First-principles data

We ran r2SCAN+rVV10 on a (100) slab of orthorhombic BBiHf₅O₂₄Si₅ (space group Imm2, no. 44) and found that its surface energy is 1.28 J/m2. We ran r2SCAN+rVV10 on the (001) surface of NdAgCl4 (space group P4/nbm) and found that its surface energy is 0.41 J/m2.